Calculated properties

Mg2NCl (space group R-3m, #166), under +3% shear between [11-20] and [1-100] by GGA-PBEsol → strain energy 3.362 meV/atom, shear stress component 2.576 GPa
zinc-blende BP (space group F-43m), +2.25% biaxial strain in the (001) plane by r2SCAN+D3(BJ)-ATM → strain energy 14.36 meV/atom, average in-plane stress (σ_xx + σ_yy)/2 (tensile > 0) 8.526 GPa
WRuN (tungsten ruthenium nitride) (space group P4/nmm, #129), [100] axis strained by +2.4%, remaining dimensions unchanged by PET-OMat-S (machine-learned potential) → strain energy 11.99 meV/atom, stress along the uniaxial loading direction (positive for tension) 12.97 GPa
InBSb2 (space group P-4m2, #115), biaxial ε_∥ = -1%, (001) plane by PET-OMAD-S (machine-learned potential) → strain energy 1.109 meV/atom, average in-plane stress (σ_xx + σ_yy)/2 (tensile > 0) -0.725 GPa
TlAlF4 (thallium aluminum fluoride) (space group P4/mmm, #123), +1.5% strain applied along the [001] axis by LDA → strain energy 0.752 meV/atom, stress along the uniaxial loading direction (positive for tension) 1.280 GPa
LiNbO2S (space group Cc), +0.75% biaxial strain in the (001) plane by GGA-PBEsol → strain energy 0.543 meV/atom, average in-plane stress (σ_xx + σ_yy)/2 (tensile > 0) 1.076 GPa
SnCSi2O8 (space group C2, #5), +3% biaxial strain parallel to (010), zero out-of-plane strain by GGA-PBE → strain energy 4.976 meV/atom, average in-plane stress (σ_xx + σ_yy)/2 (tensile > 0) 2.378 GPa
Cu-Al compound Cu3Al5 (space group Pm, #6), [100] axis strained by +2%, remaining dimensions unchanged by EAM (force field) → strain energy 2.903 meV/atom, stress along the uniaxial loading direction (positive for tension) 3.035 GPa
Sn2Ge2SeTe3 (space group Pm, #6), -2.25% strain applied along the [100] axis by rev-vdW-DF2 → strain energy 0.952 meV/atom, stress along the uniaxial loading direction (positive for tension) -0.467 GPa
MgZnO2 (magnesium zinc oxide) (space group Cm, #8), biaxial ε_∥ = +0.75%, (001) plane by GGA-PBEsol → strain energy 0.664 meV/atom, average in-plane stress (σ_xx + σ_yy)/2 (tensile > 0) 1.314 GPa
Mg5ZnO6 (magnesium zinc oxide) (space group P31m, #157), under +2.25% shear between [11-20] and [0001] by rigid-ion Morse (force field) → strain energy 0.769 meV/atom, shear stress component 0.915 GPa
CuAu-ordered Ga2AsP, +3% biaxial strain parallel to (001), zero out-of-plane strain by rSCAN → strain energy 21.23 meV/atom, average in-plane stress (σ_xx + σ_yy)/2 (tensile > 0) 4.956 GPa
In-Sn compound In5Sn (space group R32, #155), biaxial ε_∥ = +2%, (0001) plane by SevenNet-l3i5 (machine-learned potential) (remark: doubtful: it relaxed to a cell whose proportions differ from the given one's by over 8%) → strain energy 1.491 meV/atom, average in-plane stress (σ_xx + σ_yy)/2 (tensile > 0) 0.344 GPa
MgCdZn2S4 (magnesium cadmium zinc sulfide) (space group P3m1, #156), biaxial ε_∥ = +2%, (0001) plane by r²SCAN → strain energy 6.282 meV/atom, average in-plane stress (σ_xx + σ_yy)/2 (tensile > 0) 2.258 GPa
Ta-Nb-Co compound TaNbCo4 (space group P-6m2, #187), biaxial ε_∥ = -0.8%, (0001) plane by PET-OMat-S (machine-learned potential) → strain energy 2.169 meV/atom, average in-plane stress (σ_xx + σ_yy)/2 (tensile > 0) -3.470 GPa
W2Ni3Si Laves phase, -1.5% strain applied along the [0001] axis by SevenNet-l3i5 (machine-learned potential) → strain energy 2.563 meV/atom, stress along the uniaxial loading direction (positive for tension) -4.498 GPa
Na5Cl3I2 (space group C2/m, #12), +1% biaxial strain parallel to (001), zero out-of-plane strain by GGA-PBE → strain energy 0.362 meV/atom, average in-plane stress (σ_xx + σ_yy)/2 (tensile > 0) 0.420 GPa
Cs2Zn2Cl3Br3 (space group P-6m2, #187), +2.4% biaxial strain parallel to (10-10), zero out-of-plane strain by GGA-PBE → strain energy 3.356 meV/atom, average in-plane stress (σ_xx + σ_yy)/2 (tensile > 0) 0.782 GPa
Ba3Ti2SnO9 (barium titanium tin oxide) (space group Cmmm, #65), under +3.38% shear between [010] and [100] by rigid-ion Morse (force field) → strain energy 2.673 meV/atom, shear stress component 1.924 GPa
Ca2ScVO6 (calcium scandium vanadium oxide) (space group I4/m, #87), +2% biaxial strain parallel to (001), zero out-of-plane strain by r2SCAN+rVV10 → strain energy 10.18 meV/atom, average in-plane stress (σ_xx + σ_yy)/2 (tensile > 0) 6.867 GPa
B-phase VO2, under +5.4% shear between [010] and [001] by PET-OMat-S (machine-learned potential) → strain energy 4.956 meV/atom, shear stress component 2.672 GPa
CuGa2SiN4 (space group P-6m2, #187), biaxial ε_∥ = +1.5%, (0001) plane by MACE-MPA-0 (machine-learned potential) → strain energy 6.252 meV/atom, average in-plane stress (σ_xx + σ_yy)/2 (tensile > 0) 6.125 GPa
Ga2AlP3 (gallium aluminum phosphide) (space group P3m1, #156), +2.4% strain applied along the [1-100] axis by GGA-PBEsol → strain energy 4.760 meV/atom, stress along the uniaxial loading direction (positive for tension) 3.150 GPa
GaAlAsBi (space group Pmm2, #25), [001] axis strained by +2%, remaining dimensions unchanged by PET-OMAD-S (machine-learned potential) → strain energy 2.304 meV/atom, stress along the uniaxial loading direction (positive for tension) 1.352 GPa